compound & space group & functional & electronic dielectric constant & lowest optic-mode frequency ω$_{opt}$,min [1/cm] & maximum phonon frequency ω$_{max}$ at Γ (with NAC) [1/cm] & frequency of Li vibrating in phase with its periodic images [1/cm] \\
\hline
lithium thallium oxide LiTlO$_2$ & R$\bar{3}$m & DFT (r2SCAN) & 5.01 & 21 & 508 & 245 \\